DFT results

Crystal	Symmetry	Theory	Result
intermetallic MnRhPtIn	I-4m2, no. 119	r²SCAN	mean Bader charge on manganese atoms 0.92 e; mean Bader charge on rhodium atoms -0.61 e; mean Bader charge on platinum atoms -1.06 e; mean Bader charge on indium atoms 0.75 e
intermetallic RbGa2Bi2	I4/mmm, no. 139	r2SCAN+rVV10	mean Bader charge on rubidium atoms 0.77 e; mean Bader charge on gallium atoms 0.16 e; mean Bader charge on bismuth atoms -0.55 e
intermetallic Sr3Pd7Pt2	R-3m, no. 166	r²SCAN	mean Bader charge on strontium atoms 1.37 e; mean Bader charge on palladium atoms -0.45 e; mean Bader charge on platinum atoms -0.50 e
B2 ZrCo	Pm-3m	r²SCAN	mean Bader charge on zirconium atoms 1.36 e; mean Bader charge on cobalt atoms -1.36 e
La2CuAsS5	Cmc21, no. 36	r²SCAN	mean Bader charge on lanthanum atoms 1.90 e; mean Bader charge on copper atoms 0.45 e; mean Bader charge on arsenic atoms 0.88 e; mean Bader charge on sulfur atoms -1.03 e
Bi2(O2)F6	P21/c, no. 14	r²SCAN	mean Bader charge on bismuth atoms 2.26 e; mean Bader charge on oxygen atoms 0.00 e; mean Bader charge on fluorine atoms -0.75 e
intermetallic Ce4FeBi2	I4/mmm, no. 139	r2SCAN+rVV10	mean Bader charge on cerium atoms 1.12 e; mean Bader charge on iron atoms -1.15 e; mean Bader charge on bismuth atoms -1.66 e
thallium magnesium bromide Tl5Mg3Br12	P-62m, no. 189	r2SCAN+rVV10	mean Bader charge on thallium atoms 0.72 e; mean Bader charge on magnesium atoms 1.72 e; mean Bader charge on bromine atoms -0.73 e